DFT results

compound & symmetry & functional & result \\
\hline
Cs2Au2Si & C2/c & HSE06 & calculated band gap 0.00 eV \\
CsPbVS4 & P21/m & r²SCAN with spin–orbit coupling & valence spin splitting 0.00 meV; valence spin splitting coefficient α 0.00 eV Å; conduction spin splitting 0.00 meV; conduction spin splitting coefficient α 0.00 eV Å \\
IrCuZn6 & Pmm2 & r2SCAN & elastic constant (C44) 39.7 GPa; elastic constant (C55) 57.5 GPa; elastic constant (C66) 41.0 GPa \\
ScCo4Ga8 & I4/mmm & r2SCAN & resistivity times mean free path along worst axis 19.0 ×10⁻¹⁶ Ω m² \\
ZrNiPt2 & P4/mmm & r2SCAN & absorption of a small sphere in water (400 to 700 nm) 7.0 μm²/μm³; absorption of a small sphere in water (700 to 1350 nm) 1.6 μm²/μm³ \\
La2Sc2O & P4/mmm & r2SCAN & mean Bader charge (La) 0.59 e; mean Bader charge (Sc) 0.15 e; mean Bader charge (O) -1.48 e \\
V2AuAl & I4/mmm & r2SCAN & nearest neighbours (Au–Al) 2.64 Å; nearest neighbours (V–V) 2.64 Å \\
Mg8Ni2Pt & C2/m & r2SCAN & width of hyperbolic range 0.00 eV; mean interband ε2 from 800 to 2500 nm 37 \\
Pd3Pt3Sn2 & Pmmm & r2SCAN & states at the Fermi level per eV per atom of its element (Pd 4d) 0.21; states at the Fermi level per eV per atom of its element (Pt 5d) 0.27; states at the Fermi level per eV per atom of its element (Sn 5s) 0.001; states at the Fermi level per eV per atom of its element (Sn 5p) 0.067 \\
Sr4Ti5Si4O22 & C2/m & r2SCAN & mean Bader charge (Sr) 1.67 e; mean Bader charge (Ti) 2.35 e; mean Bader charge (Si) 3.32 e; mean Bader charge (O) -1.44 e \\
Cu2Au3Al2 & C2/m & r2SCAN & permittivity at 633 nm (ε1) -13; permittivity at 633 nm (ε2) 16 \\
SrCaZn2 & Amm2 & r2SCAN & elastic constant (C11) 54.9 GPa; elastic constant (C12) 25.1 GPa; elastic constant (C13) 23.4 GPa; elastic constant (C22) 35.3 GPa; elastic constant (C23) 25.0 GPa; elastic constant (C33) 33.7 GPa \\
Sc5RuCu4 & P4/mmm & r2SCAN & bulk modulus 104 GPa \\
LiBaVCl6 & P312 & r²SCAN+U+rVV10 & hole mass (in the ab plane) 5.1 m_e; hole mass (along c) 4.4 m_e \\
CuSbF7 & Imma & r²SCAN+U & net magnetic moment 0.00 μB per atom \\
WTeO6 & R-3 & r2SCAN & mean Bader charge (W) 3.25 e; mean Bader charge (Te) 3.63 e; mean Bader charge (O) -1.15 e \\